* CuNbRh2Ti (space group Ama2): GAM heat of formation -0.12 eV atom⁻¹
* C5H5ClIN (space group P2_1/m): rVV10 heat of formation -0.19 eV atom⁻¹
* HgInPSe (space group R3m): PBEsol+D3(BJ) (remark: doubtful: it includes the strain energy of another functional's geometry) heat of formation -0.16 eV atom⁻¹
* Co3Pt5 (space group Pmm2): DFT-HSE06 (remark: doubtful: the cell isn't fully relaxed) heat of formation -0.27 eV atom⁻¹
* La3NbO7 (space group Pnma): MACE-MPA-0+D3(BJ) (machine-learned potential) heat of formation -3.51 eV atom⁻¹
* GaB2NSb2 (space group P3m1): rMS-RPBEl heat of formation 0.25 eV atom⁻¹
* RhSn (space group C2/m): DFT (LDA) (remark: doubtful: it includes the strain energy of another functional's geometry) heat of formation -0.42 eV atom⁻¹
* MgPbSeTe (space group P2/m): DFT-PBEsol heat of formation -0.69 eV atom⁻¹